Ge3Se3SnTe (space group Pm, monoclinic), (001) in-plane biaxial strain of +0.8% by optB86b-vdW -> theoretical lowest direct bandgap 0.713 eV
Hf2O8SiSn (space group I-4m2, tetragonal), (110) in-plane biaxial strain of -4.5% by LAK -> theoretical lowest direct bandgap 4.812 eV
Bi2PbZn (space group P4/mmm, tetragonal) by PBEsol -> theoretical band gap 0.00 eV
Tl2TeCl6 (space group Fm-3m) by PBEsol -> electron band mass 0.43 m_0
PtPd2NiSi4 (space group Pm) by r2SCAN (remark: doubtful: it includes the strain energy of another functional's geometry) -> formation energy per atom -0.54 eV atom⁻¹
Al2Ga (space group P-3m1, trigonal), +2.4% (0001) biaxial strain, out-of-plane dimension fixed by PBEsol -> wavenumber of the lowest-lying optical phonon at the Brillouin zone centre (negative if imaginary) 64.73 cm^-1
YFe3Al9 (space group C2/m) by PBE -> magnetic moment per atom 0.25 μB per atom
ReS3SeSn (space group P3m1, trigonal) by LAK (remark: doubtful: it includes the strain energy of another functional's geometry) -> formation energy per atom -0.16 eV atom⁻¹
Pb3ZrTi2O9 (space group Cmm2), at 5 GPa by PBE -> volume per atom 13.2 Å³/atom
Cs2Pt3S2Se2 (space group Fmm2), -1% biaxial strain in the (001) plane by PBEsol -> orientationally averaged effective hole mass (harmonic average) 1.083 m_0, strain energy per atom 1.420 meV per atom, mean biaxial stress (tension positive) -0.808 GPa
GaFeO3 (space group Pm-3m) by PBE+U (remark: doubtful) -> volume per atom 10.9 Å³/atom
AsLi2PS6 (space group Cm, monoclinic), (100) in-plane biaxial strain of +1% by r2SCAN -> volume per atom 21.9 Å³/atom
CHf3N2 (space group C2/m, monoclinic) by r2SCAN -> volume per atom 11.8 Å³/atom
HfTiMo2 (space group P2/m), at 4.5 GPa by BLYP -> volume per atom 17.3 Å³/atom
Li2Pt5Zn5 (space group Cmm2) by PET-MAD-S 1.6 (machine-learned potential) (remark: without LO-TO splitting) -> highest Γ-point phonon frequency 363 cm^-1
AuAl2 (space group Fm-3m), on the lattice of AuGa2 by WC -> D(E) averaged from about 0.2 eV below to about 0.2 eV above EF 0.319 states/eV per atom, Fermi-surface average of vF 10.87 10⁵ m/s
AlFeMnO4 (space group Pnma, orthorhombic) by PBE+U -> lattice parameter along the a axis 10.38 angstrom, unit-cell edge length b 6.032 angstrom, c-axis length 5.017 angstrom
Al3Ga3In2N8 (space group Pm, monoclinic), (001) in-plane biaxial strain of -2% by PET-OMat-S (machine-learned potential) -> strain energy per atom 11.11 meV per atom, mean biaxial stress (tension positive) -7.453 GPa
AlLa2O6Sc (space group C2/m, monoclinic) by mBJ -> theoretical lowest direct bandgap 4.338 eV
B7GaN6P2 (space group Cm, monoclinic), pressurized to 1.5 GPa by PBE+D3(BJ) -> electron band mass 0.64 m_0
FeRu (space group Pm-3m, cubic) by r2SCAN -> magnetic moment per atom 1.96 μB per atom
ScYAl2O6 (space group P-3m1), +0.8% biaxial strain in the (11-20) plane by LDA -> orientationally averaged effective hole mass (harmonic average) 1.148 m_0
O6Si2Ti (space group C222, orthorhombic), (001) in-plane biaxial strain of -0.75% by r2SCAN -> volume per atom 15.5 Å³/atom
ordered PdSe0.5Te0.5 (space group P-6m2, hexagonal) by PET-MAD-S 1.6 (machine-learned potential) -> wavenumber of the lowest-lying optical phonon at the Brillouin zone centre (negative if imaginary) 73.28 cm^-1